DFT results

Crystal & Space group & Method & Result \\
\hline
Ge6 Mn6 Y1 & P6/mmm, hexagonal & r2SCAN & Y 4d partial density of states at the Fermi level per eV per Y atom 0.25; Mn 3d partial density of states at the Fermi level per eV per Mn atom 0.38; Ge 4s partial density of states at the Fermi level per eV per Ge atom 0.008; Ge 4p partial density of states at the Fermi level per eV per Ge atom 0.099 \\
Cs(NH3)2Te & C2/c & r2SCAN+rVV10 & imaginary part of the dielectric constant due to interband transitions at 3 eV 2.5; imaginary part of the dielectric constant due to interband transitions at 5 eV 3.2 \\
Ac2SF4 & R-3m & r2SCAN & electron effective mass m* 0.73 m_0 \\
Ca1 Ir2 Nb1 Zr1 & I$\bar{4}$m2, tetragonal & r2SCAN & theoretical band gap 0.0 eV \\
In1 Mg3 Pd12 & P4/mmm, tetragonal & r2SCAN & B$_{0}$ 148 GPa \\
Ag1 Hf1 O6 Te1 & C2/c, monoclinic & r2SCAN & Te 5p orbital occupancy per atom 1.2; VBM-referenced center of mass of the occupied Te 5p partial DOS -5.76 eV; O 2p orbital occupancy per atom 5.0; VBM-referenced center of mass of the occupied O 2p partial DOS -2.84 eV \\
Co9 Fe1 O20 & P$\bar{1}$, triclinic & r2SCAN+U+rVV10 & a-axis hole effective mass 7.5 m_0 \\
As1 Mo1 O6 Sr1 & P312, trigonal & r2SCAN+U & Curie-Weiss temperature θ$_{CW}$ -69 K \\